Simulation summary

Co5 Fe2 Li3 Se10 [P-4m2] was studied in DFT (r2SCAN), where its average volume per atom equals 22.0 Å³ per atom.
Mn6 Ni1 Sn1 Zn1 [P3m1] was studied in DFT (r2SCAN), where its average volume per atom equals 14.7 Å³ per atom.